GaW₂C [P6₃/mmc], under 3 GPa pressure | DFT (PBEsol) (remark: without LO-TO splitting) | highest Γ-point phonon frequency: 660 cm⁻¹
half-Heusler RuZrTe | r2SCAN meta-GGA (remark: without LO-TO splitting) | highest Γ-point phonon frequency: 210 cm⁻¹
Zn₂BeMgTe₄ [P3m1] | r2SCAN meta-GGA (remark: without LO-TO splitting) | highest Γ-point phonon frequency: 456 cm⁻¹
IrRuTiMg [F4̄3m], biaxial ε∥ = -1%, (111) plane | HSE06 hybrid DFT (remark: without LO-TO splitting) | highest Γ-point phonon frequency: 362 cm⁻¹
SnCd₄Se₅ [Imm2] | MACE-MPA-0+D3(BJ) (machine-learned potential) (remark: without LO-TO splitting) | highest Γ-point phonon frequency: 184 cm⁻¹
TaAgCu4 [F-43m] | r2SCAN meta-GGA (remark: without LO-TO splitting) | highest Γ-point phonon frequency: 366 cm⁻¹
GaNi₂Y₂ [Immm], biaxial ε∥ = -1.5%, (001) plane | HSE06 hybrid DFT (remark: without LO-TO splitting) | highest Γ-point phonon frequency: 220 cm⁻¹
W₅AlTa₄ [P4/mmm], biaxial ε∥ = -0.5%, (001) plane | SevenNet-0 (machine-learned potential) (remark: without LO-TO splitting) | highest Γ-point phonon frequency: 315 cm⁻¹
Lu2NiZn [Fm-3m] | PET-OMat-S (machine-learned potential) (remark: without LO-TO splitting) | highest Γ-point phonon frequency: 148 cm⁻¹
HfTiW [Imma] | PET-OMat-S (machine-learned potential) (remark: without LO-TO splitting) | highest Γ-point phonon frequency: 319 cm⁻¹
Sn₂Nb₃Hf [Amm2] | PET-OMat-S (machine-learned potential) (remark: without LO-TO splitting) | highest Γ-point phonon frequency: 202 cm⁻¹
HgZnSSe [Pmm2] | DFT (PBEsol) (remark: without LO-TO splitting) | highest Γ-point phonon frequency: 271 cm⁻¹